{"formula": "aluminum niobium oxide AlNbO4", "sg": "I-4m2", "case": "relaxed from I-4m2", "xc": "MACE-MPA-0 (machine-learned potential)", "formation energy [eV/atom]": -2.84}
{"formula": "Al2HgSeTe3", "sg": "P1", "xc": "HSE06", "lowest optical phonon at the zone centre (negative if imaginary) [cm⁻¹]": 40.10}
{"formula": "MgAgAs-type PtTiGe", "case": "+1.6% (001) biaxial strain, out-of-plane dimension fixed", "xc": "RS-DDH", "computed band gap [eV]": 1.18}
{"formula": "Zr3Pt2 intermetallic", "sg": "P-3m1", "xc": "PBEsol", "density of states within about 0.2 eV of the Fermi level [states/eV per atom]": 1.118, "shear modulus (Hill average) [GPa]": 8.43, "Young's modulus (Hill average) [GPa]": 24.77, "elastic constant C11 [GPa]": 162.6, "elastic constant C12 [GPa]": 157.7, "elastic constant C13 [GPa]": 118.3}
{"formula": "NbCd2 intermetallic", "sg": "P6/mmm", "xc": "PBEsol", "elastic constant C13 [GPa]": 92.43, "elastic constant C33 [GPa]": 155.9, "elastic constant C44 [GPa]": 58.04, "Drude plasma energy (mean over directions) [eV]": 3.451, "Drude plasma energy (in the basal plane) [eV]": 2.731, "Drude plasma energy (along c) [eV]": 4.562}
{"formula": "lithium scandium gallium selenide Li2ScGaSe4", "sg": "I-4", "xc": "r²SCAN+D3(BJ)-ATM", "electron effective mass [m_e]": 0.73}
{"formula": "GaIn2BSb4", "sg": "Pmm2", "xc": "r²SCAN+SOC", "volume [Å³/atom]": 28.8}
{"formula": "Zr3AuZn2", "sg": "P4/mmm", "xc": "MACE-MPA-0 (machine-learned potential)", "volume [Å³/atom]": 19.2}
{"formula": "CuLa2AsS5", "sg": "Ima2", "case": "keeping the La2CuSbS5 lattice", "xc": "HSE06", "computed band gap [eV]": 2.42}
{"formula": "α-CO", "xc": "LDA", "lowest optical phonon at the zone centre (negative if imaginary) [cm⁻¹]": 32.39}
{"formula": "Zn4PbSe2Te3", "sg": "R3m", "xc": "PBEsol+D3(BJ)", "remark": "doubtful: it includes the strain energy of another functional's geometry", "formation energy [eV/atom]": -0.29}
{"formula": "ilmenite-type ZnGeO3", "sg": "R-3", "xc": "PBEsol", "static dielectric constant": 15.2}
{"formula": "BaGa2Se4", "sg": "I4/m", "xc": "r2SCAN", "density [g/cm³]": 4.842, "mean distance to the nearest neighbour [Å]": 2.551, "lattice constant a [Å]": 8.160, "lattice constant c [Å]": 6.105, "mean distance from the Ga site to its 4 nearest neighbours [Å]": 2.421, "observed": "BaGa2Se4 (SrAl2Se4 type, Cccm): density 4.78 g/cm³ (directly measured density)"}
{"formula": "AgRb2AsF6", "sg": "Fm-3m", "case": "keeping the Rb2NaAsF6 lattice", "xc": "r²SCAN+D3(BJ)-ATM", "lowest optical phonon at the zone centre (negative if imaginary) [cm⁻¹]": -69.85, "mean electronic relative permittivity": 3.013, "long-wavelength refractive index (mean over directions)": 1.736, "birefringence (extraordinary less ordinary index)": 0.000}
{"formula": "indium selenide In2Se", "sg": "C2/m", "xc": "PBEsol", "mean distance from the Se site to its 5 nearest neighbours [Å]": 2.870}
{"formula": "zinc-blende AlN", "case": "uniaxial [110] strain of -1%", "xc": "optB88-vdW", "energy relative to the unstrained cell [meV/atom]": 1.087, "uniaxial stress, positive in tension [GPa]": -3.321}